Crystal  System  Theory  Remark  Result
bilayer of GaSe-type GaInSe2 (Se-In-Ga-Se from the bottom) on GaSe-type GaInSe2 (Se-Ga-In-Se from the bottom) sliding from AbbA BccB to AbbA CaaC stacking  anion positions in capital letters, lowest atomic plane first  rev-vdW-DF2  not checked against measurements  in-plane lattice parameter a constrained to the monolayer value 3.904 Å; change in the electrostatic potential offset (upper vacuum plateau minus lower) 25.4 mV; switchable P_2D (half the absolute change in vertical dipole per area) 0.112 pC/m; 2D elastic stiffness constant C<sub>11</sub> of the monolayer 59.8 N/m; 2D elastic stiffness constant C<sub>12</sub> of the monolayer 14.9 N/m
a bilayer of GaSe-type GaInS2 (S-Ga-In-S from the bottom) on SnSe2 sliding from AbC AccA to AbC BaaB stacking  sites lettered from the bottom, anions in capitals, strained to a common lattice  r2SCAN+rVV10  not checked against measurements  in-plane lattice constant 3.759 Å; in-plane strain ε<sub>xx</sub> = ε<sub>yy</sub> of the SnSe<sub>2</sub> layer -1.48 %; biaxial strain of the GaSe-type GaInS2 (S-Ga-In-S from the bottom) layer 1.34 %; magnitude of the electrostatic potential step across a lone GaSe-type GaInS2 layer on this lattice 0.342 V; change in the electrostatic potential offset (upper vacuum plateau minus lower) -35.0 mV; switchable P_2D (half the absolute change in vertical dipole per area) 0.155 pC/m
6-layer stack of BN in Ab Bc Ab Bc Ca Bc stacking  anion positions in capital letters, lowest atomic plane first  optB86b-vdW  not checked against measurements  in-plane lattice parameter a constrained to the monolayer value 2.510 Å; electrostatic potential step Δφ across the slab (vacuum above minus below) 146.4 mV; OOP 2D polarization (positive when pointing up) 1.296 pC/m
parallel two-layer stack of MgCl<sub>2</sub> on ZrS<sub>2</sub> during interlayer slip from the AbC AbC state to the AbC BcA state  stacking listed bottom to top, anions in uppercase, layers strained to a common in-plane lattice constant  r2SCAN+rVV10  not checked against measurements  in-plane lattice constant 3.654 Å; in-plane strain ε<sub>xx</sub> = ε<sub>yy</sub> of the ZrS<sub>2</sub> layer -0.63 %; in-plane strain ε<sub>xx</sub> = ε<sub>yy</sub> of the MgCl<sub>2</sub> layer 1.13 %; change in the electrostatic potential offset (upper vacuum plateau minus lower) -35.2 mV; switchable P_2D (half the absolute change in vertical dipole per area) 0.156 pC/m; E<sub>b</sub> in AbC AbC stacking 13.19 meV/Å²
a bilayer of PtSSe (S-Pt-Se from the bottom) on PtSSe (Se-Pt-S from the bottom) sliding from AcB CbA to AcB AcB stacking  sites lettered from the bottom, anions in capitals  optB86b-vdW  not checked against measurements  in-plane lattice parameter a constrained to the monolayer value 3.625 Å
parallel bilayer GaSe sliding from the AbbA BccB to the AbbA CaaC configuration  biaxial strain ε = +2%, site order: bottom to top, uppercase = anion  rev-vdW-DF2  not checked against measurements  lattice constant set equal to that of the correspondingly strained monolayer 3.858 Å; change in the electrostatic potential offset (upper vacuum plateau minus lower) 42.8 mV; switchable P_2D (half the absolute change in vertical dipole per area) 0.190 pC/m; 2D elastic stiffness constant C<sub>11</sub> of the monolayer 62.6 N/m; 2D elastic stiffness constant C<sub>12</sub> of the monolayer 11.7 N/m
a bilayer of α-In2Se3-type In2S3 (fourfold side up) on α-In2Se3-type In2S3 (fourfold side down) sliding from AbBcA BaCcB to AbBcA CbAaC stacking  under a vertical pressure of 2 GPa, sites lettered from the bottom, anions in capitals  rev-vdW-DF2  not checked against measurements; a layer's own planes slip at some shifts, so it may keep its form only by symmetry  in-plane lattice parameter a constrained to the monolayer value 3.891 Å; change in the electrostatic potential offset (upper vacuum plateau minus lower) -40.6 mV; switchable P_2D (half the absolute change in vertical dipole per area) 0.180 pC/m
a 6-layer stack of WSe2 in AbA BcB CaC AbA CaC AbA stacking  sites lettered from the bottom, anions in capitals  optB86b-vdW  not checked against measurements  in-plane lattice parameter a constrained to the monolayer value 3.297 Å; electrostatic potential step Δφ across the slab (vacuum above minus below) -151.8 mV; OOP 2D polarization (positive when pointing up) -1.344 pC/m
bilayer of GaSe-type In2SSe (Se-In-In-S from the bottom) on GaSe-type In2SSe (S-In-In-Se from the bottom) sliding from AbbA BaaB to AbbA CbbC stacking  anion positions in capital letters, lowest atomic plane first  DFT (LDA)  not checked against measurements  in-plane lattice parameter a constrained to the monolayer value 3.877 Å; ΔE<sub>slide</sub> from AbbA CbbC stacking 18.10 meV per unit cell; sliding barrier per area (out of AbbA CbbC stacking) 1.390 meV/Å²; sliding barrier per unit cell out of AbbA BaaB stacking 17.36 meV per unit cell; peak interlayer shear stress (out of AbbA CbbC stacking) 342 MPa
SnSSe (S-Sn-Se from the bottom) on ZrSe<sub>2</sub> bilayer as its top layer slides from the AbC AbC into the AbC BcA stacking  stacking listed bottom to top, anions in uppercase, layers strained to a common in-plane lattice constant  rev-vdW-DF2  not checked against measurements  in-plane lattice constant 3.763 Å
1L AgGaP<sub>2</sub>S<sub>6</sub> (CuInP<sub>2</sub>S<sub>6</sub> prototype)  optimized from a polar starting geometry  DFT-r2SCAN  not checked against measurements; it has no polar well  in-plane lattice constant 6.074 Å; thickness measured from the bottom atomic plane to the top atomic plane 3.27 Å; change in electrostatic potential from the vacuum below to the vacuum above 0.001 V
parallel bilayer of Bi2Te3 sliding from AbCaB CaBcA to AbCaB AbCaB stacking  anion positions in capital letters, lowest atomic plane first  r2SCAN+rVV10  -  in-plane lattice parameter a constrained to the monolayer value 4.370 Å
a bilayer of HfSSe (Se-Hf-S from the bottom) on ZrS2 sliding from AbC AcB to AbC BaC stacking  sites lettered from the bottom, anions in capitals, strained to a common lattice  r2SCAN+rVV10  not checked against measurements  in-plane lattice constant 3.682 Å; in-plane strain ε<sub>xx</sub> = ε<sub>yy</sub> of the ZrS<sub>2</sub> layer 0.14 %; in-plane biaxial strain of the HfSSe (Se-Hf-S, bottom to top) layer -0.14 %; magnitude of the electrostatic potential difference between the vacua on either side of a lone HfSSe layer on this lattice 0.052 V; change in the electrostatic potential offset (upper vacuum plateau minus lower) -97.5 mV; switchable P_2D (half the absolute change in vertical dipole per area) 0.431 pC/m
GaS 4-layer slab, AbbA/BccB/CaaC/AccA stacking  anion positions in capital letters, lowest atomic plane first  DFT (LDA)  not checked against measurements  in-plane lattice parameter a constrained to the monolayer value 3.532 Å; electrostatic potential step Δφ across the slab (vacuum above minus below) -46.6 mV; OOP 2D polarization (positive when pointing up) -0.413 pC/m
a bilayer of WSiGeN4 (N-Si-N-W-N-Ge-N from the bottom) on WSiGeN4 (N-Ge-N-W-N-Si-N from the bottom) sliding from AbBcBbA BaAcAaB to AbBcBbA CbBaBbC stacking  sites lettered from the bottom, anions in capitals  rev-vdW-DF2  not checked against measurements  in-plane lattice parameter a constrained to the monolayer value 2.959 Å; peak interlayer shear stress (out of AbBcBbA BaAcAaB stacking) 1320 MPa
bilayer of α-In2Se3-type Al2Se3 (fourfold side up) on α-In2Se3-type Al2Se3 (fourfold side down) sliding from AbBcA BcAaB to AbBcA CaBbC stacking  anion positions in capital letters, lowest atomic plane first  rev-vdW-DF2  not checked against measurements  in-plane lattice parameter a constrained to the monolayer value 3.765 Å